Crystal; Symmetry; Case; Method; Remark; Result
Y6AsN2S2; C2/m; (110) surface, 5.3 Å film; DFT (r2SCAN); -; "mean nearest-neighbour distance 2.369 Å; geometric slab thickness excluding atomic radii 4.084 Å; shortest interatomic distance 2.200 Å"
CsPbCl2Br (100); P4/mbm; film thickness 7.7 Å; hybrid DFT (HSE06); -; "mean nearest-neighbour distance 2.899 Å; geometric slab thickness excluding atomic radii 6.504 Å; shortest interatomic distance 2.622 Å"
BaRhO6I (11-20); P312; film thickness 5.2 Å; DFT (r2SCAN); -; "mean nearest-neighbour distance 1.916 Å; geometric slab thickness excluding atomic radii 4.214 Å; shortest interatomic distance 1.775 Å"
W5Mo4 (100); C2/m; film thickness 9.4 Å; DFT (r2SCAN); -; "mean nearest-neighbour distance 2.641 Å; geometric slab thickness excluding atomic radii 7.590 Å; shortest interatomic distance 2.594 Å"
ZrSnSe4; Imm2; 2D form, 1 ML; r2SCAN+rVV10; -; "mean nearest-neighbour distance 2.587 Å; thickness between the outermost atoms 4.387 Å; lattice parameter along the a axis 3.790 Å; cell parameter along the b axis 5.610 Å"
CoPtNi3Al3 (110); P4mm; film thickness 4.0 Å; DFT (r2SCAN); -; "mean nearest-neighbour distance 2.416 Å; geometric slab thickness excluding atomic radii 2.439 Å; shortest interatomic distance 2.370 Å"
Pb2Cd2SnSe5 (11-20); R-3m; film thickness 4.2 Å; DFT (r2SCAN); -; "mean nearest-neighbour distance 2.704 Å; geometric slab thickness excluding atomic radii 2.138 Å; shortest interatomic distance 2.658 Å"
Zr2TiNbN4; P-6m2; (11-20) surface, 7.6 Å film; DFT (r2SCAN); -; "mean nearest-neighbour distance 2.091 Å; geometric slab thickness excluding atomic radii 6.143 Å; shortest interatomic distance 1.964 Å"
potassium hexafluoroarsenate(V); R-3m; (11-20) face, film thickness 11.2 Å; hybrid DFT (HSE06); -; "mean nearest-neighbour distance 1.877 Å; geometric slab thickness excluding atomic radii 10.09 Å; shortest interatomic distance 1.721 Å"
Rb2AgCoCl6; P-3m1; (10-10) surface, 5.9 Å film; hybrid DFT (HSE06); -; "mean nearest-neighbour distance 2.520 Å; geometric slab thickness excluding atomic radii 3.609 Å; shortest interatomic distance 2.273 Å"
Mo2N; Pmmn; (100) surface, 7.2 Å film; DFT (r2SCAN); -; "mean nearest-neighbour distance 2.086 Å; geometric slab thickness excluding atomic radii 6.056 Å; shortest interatomic distance 1.969 Å"
Ni2Ga2Al (11-20); P-3m1; film thickness 8.0 Å; DFT (r2SCAN); -; "mean nearest-neighbour distance 2.388 Å; geometric slab thickness excluding atomic radii 6.116 Å; shortest interatomic distance 2.360 Å"
NiCu2Al2 (010); Cm; film thickness 7.1 Å; DFT (r2SCAN); -; "mean nearest-neighbour distance 2.465 Å; geometric slab thickness excluding atomic radii 5.258 Å; shortest interatomic distance 2.406 Å"
Fe2CoNi2; R-3m; (10-11) surface, 8.5 Å film; DFT (r2SCAN); doubtful: the cells may differ in a second way, such as a distortion that only some of them made, so their differences needn't come from the stated change; "mean nearest-neighbour distance 2.388 Å; geometric slab thickness excluding atomic radii 7.269 Å; shortest interatomic distance 2.357 Å"
Mn3Al2B2 (100); Cmmm; film thickness 7.1 Å; DFT (PBEsol); -; "mean nearest-neighbour distance 2.113 Å; geometric slab thickness excluding atomic radii 5.936 Å; shortest interatomic distance 1.733 Å"
La4AgZn2Al (10-10); R-3m; film thickness 7.6 Å; DFT (r2SCAN); -; "mean nearest-neighbour distance 3.126 Å; geometric slab thickness excluding atomic radii 6.203 Å; shortest interatomic distance 3.021 Å"
VCuAl; -; (001)-oriented film, thickness ≈ 8 Å, Mn substituted for the outermost Cu; DFT (PBEsol); -; "mean nearest-neighbour distance 2.561 Å; thickness between the outermost atoms 7.277 Å; distance from a substituted site to the nearest host atom in the film 2.618 Å"
NbCu2 (101); I4/mmm; film thickness 10.5 Å; DFT (r2SCAN); -; "mean nearest-neighbour distance 2.528 Å; geometric slab thickness excluding atomic radii 9.395 Å; shortest interatomic distance 2.435 Å"
Ag2CdSiTe4 (100); I-42m; film thickness 15.7 Å; hybrid DFT (HSE06); -; "mean nearest-neighbour distance 2.605 Å; geometric slab thickness excluding atomic radii 15.97 Å; shortest interatomic distance 2.460 Å"
Sc5HfZn6 (010); Cmmm; film thickness 14.0 Å; DFT (r2SCAN); -; "mean nearest-neighbour distance 2.842 Å; geometric slab thickness excluding atomic radii 11.83 Å; shortest interatomic distance 2.804 Å"
Pd7In; -; (100)-oriented film, thickness ≈ 8 Å, Mg substituted for the outermost In; DFT (PBEsol); -; "mean nearest-neighbour distance 2.710 Å; thickness between the outermost atoms 6.025 Å; distance from a substituted site to the nearest host atom in the film 2.713 Å"
LaTa2Fe3 (110); P4/mmm; film thickness 10.7 Å; DFT (r2SCAN); -; "mean nearest-neighbour distance 2.634 Å; geometric slab thickness excluding atomic radii 10.30 Å; shortest interatomic distance 2.479 Å"
Au4Cu (101); I4/mmm; film thickness 11.3 Å; DFT (r2SCAN); -; "mean nearest-neighbour distance 2.712 Å; geometric slab thickness excluding atomic radii 10.68 Å; shortest interatomic distance 2.595 Å"
BaAu2Si (110); I4_1/amd; film thickness 5.6 Å; DFT (r2SCAN); -; "mean nearest-neighbour distance 2.603 Å; geometric slab thickness excluding atomic radii 5.188 Å; shortest interatomic distance 2.375 Å"
EuHg (110); Pm-3m; film thickness 10.7 Å; DFT (PBEsol); -; "mean nearest-neighbour distance 3.214 Å; geometric slab thickness excluding atomic radii 8.097 Å; shortest interatomic distance 3.196 Å"
Pd2Ga2Al; P-3m1; (0001) surface, 10.3 Å film; DFT (r2SCAN); -; "mean nearest-neighbour distance 2.528 Å; geometric slab thickness excluding atomic radii 8.584 Å; shortest interatomic distance 2.505 Å"
Mg2YAg; -; (110)-oriented film, thickness ≈ 7 Å, Cd substituted for the outermost Mg; DFT (PBEsol); -; "mean nearest-neighbour distance 2.913 Å; thickness between the outermost atoms 5.512 Å; distance from a substituted site to the nearest host atom in the film 2.967 Å"
Ag2AsSe3; Imm2; (010) surface, 18.0 Å film; DFT (r2SCAN); -; "mean nearest-neighbour distance 2.473 Å; geometric slab thickness excluding atomic radii 16.04 Å; shortest interatomic distance 2.337 Å"
TaRu2In (110); Fm-3m; film thickness 4.5 Å; DFT (r2SCAN); -; "mean nearest-neighbour distance 2.547 Å; geometric slab thickness excluding atomic radii 3.083 Å; shortest interatomic distance 2.456 Å"
Zr2Al3; P4/m; (110) surface, 18.7 Å film; DFT (r2SCAN); -; "mean nearest-neighbour distance 2.841 Å; geometric slab thickness excluding atomic radii 17.70 Å; shortest interatomic distance 2.726 Å"
InGaAl2N4; C2/m; (010) surface, 4.5 Å film; DFT (r2SCAN); -; "mean nearest-neighbour distance 2.028 Å; geometric slab thickness excluding atomic radii 3.397 Å; shortest interatomic distance 1.936 Å"
Ta2Pt (100); I4/mcm; film thickness 12.7 Å; DFT (r2SCAN); -; "mean nearest-neighbour distance 2.644 Å; geometric slab thickness excluding atomic radii 10.88 Å; shortest interatomic distance 2.583 Å"